| Compound | Symmetry | System | Theory | Remark | Result |
|---|---|---|---|---|---|
| ordered In0.5Ga0.5P0.25Sb0.75 | Pmm2 | - | HSE06 | - | theoretical maximum bandgap in the neighbourhood of the Fermi energy 0.278 eV; theoretical E_gap (HOMO-LUMO) 0.278 eV |
| InYAl2N4 (indium yttrium aluminum nitride) | P3m1 | neutral Y-on-In antisite defect, +3% biaxial strain in the (0001) plane of the ordered structure, 32-atom supercell | r2SCANh | - | theoretical maximum bandgap in the neighbourhood of the Fermi energy 2.653 eV; theoretical E_gap (HOMO-LUMO) 2.653 eV |
| AgTl2CrCl6 (silver thallium chromium chloride) | C2/m | Cd replacing Tl, site fraction 1/8 | SCAN0 | - | theoretical maximum bandgap in the neighbourhood of the Fermi energy 2.588 eV; total magnetization of the cell 13 μ_B; highest spin moment of any atom 3.300 μ_B |
| Y2C3N6 | C2/m | Ru replacing Y, site fraction 1/6 | PBEsol | doubtful | theoretical maximum bandgap in the neighbourhood of the Fermi energy 0.931 eV |
| ordered LiCl0.75Br0.25 | Pm-3m | neutral Cl-on-Br antisite defect, supercell size: 32 atoms | HSE06 | - | theoretical maximum bandgap in the neighbourhood of the Fermi energy 7.396 eV; theoretical E_gap (HOMO-LUMO) 7.396 eV |
| ordered In0.25Ga0.375Al0.375P | Pm | Si replacing Al (site 2 of 3), site fraction 1/6 | HSE06 | doubtful: a missing or small moment may come from starting with too little spin, or none | theoretical maximum bandgap in the neighbourhood of the Fermi energy 1.409 eV; total magnetization of the cell 0.000 μ_B; highest spin moment of any atom 0.000 μ_B |
| Rb2MnF5 (rubidium manganese fluoride) | P4/mmm | neutral vacant Mn site, supercell size: 32 atoms | r2SCAN+rVV10 | - | theoretical maximum bandgap in the neighbourhood of the Fermi energy 1.647 eV; theoretical E_gap (HOMO-LUMO) 0.000 eV |
| AlSeO4F | P-1 | - | HISS | - | theoretical maximum bandgap in the neighbourhood of the Fermi energy 7.031 eV; theoretical E_gap (HOMO-LUMO) 7.031 eV |
| stannite Cu2ZnSnS4 | - | Be replacing Sn, site fraction 1/4 | HSE06 | - | theoretical maximum bandgap in the neighbourhood of the Fermi energy 0.848 eV; theoretical E_gap (HOMO-LUMO) 0.000 eV; highest spin moment of any atom 0.124 μ_B |
| LiMgCl2Br | P21/m | - | HSE06 | - | theoretical maximum bandgap in the neighbourhood of the Fermi energy 6.190 eV; theoretical E_gap (HOMO-LUMO) 6.190 eV |
| Ba2LaRuO6 (barium lanthanum ruthenium oxide) | P-1 | Ge replacing O (site 2 of 3), site fraction 1/18 | CAM-B3LYP | not the ground state; doubtful | theoretical maximum bandgap in the neighbourhood of the Fermi energy 4.208 eV |
| Rb2Cu2STe | Amm2 | - | RS-DDH | - | theoretical maximum bandgap in the neighbourhood of the Fermi energy 3.223 eV; theoretical E_gap (HOMO-LUMO) 3.223 eV |